DFT results

Within r²SCAN, hexagonal La2NiPdAs2 (P-6m2) is found to have an interband ε2 (0.5 eV) of 1.9, an interband ε2 (0.75 eV) of 2.3, an interband ε2 (1 eV) of 8.3, an interband ε2 (1.25 eV) of 26, an interband ε2 (1.5 eV) of 19 and an interband ε2 (2 eV) of 18.

monoclinic TaNb4Al (C2/m) was studied in r²SCAN, where its mean Bader charge (Ta) equals -0.10 e, its mean Bader charge (Nb) equals 0.08 e and its mean Bader charge (Al) equals -0.23 e.

Within r²SCAN, monoclinic La8CuIn2 (C2/m) is found to have an interband ε2 (0.5 eV) of 84, an interband ε2 (0.75 eV) of 58, an interband ε2 (1 eV) of 45, an interband ε2 (1.25 eV) of 38, an interband ε2 (1.5 eV) of 34 and an interband ε2 (2 eV) of 24.

Within r²SCAN, rhombohedral Sc3TiRu4 (R-3m) is found to have a formation energy of -0.63 eV per atom.

hexagonal Mg5Ga5Sn (P-6m2) was studied in r²SCAN, where its colour CIELAB (L*) equals 92, its colour CIELAB (a*) equals 1, its colour CIELAB (b*) equals 1 and its colour CIELAB (C*) equals 1.

tetragonal La2AgAu3Zn4 (P-4m2) was studied in r²SCAN, where its volume equals 20.7 Å³ per atom.

orthorhombic MnPd5Zn6 (Immm) was studied in r²SCAN, where its magnetisation equals 0.26 T and its spin polarisation at Fermi level equals -13 %.

Within r²SCAN, hexagonal Zr6CuBi2 (P-62m) is found to have a mean interband ε2 from 800 to 2500 nm of 29.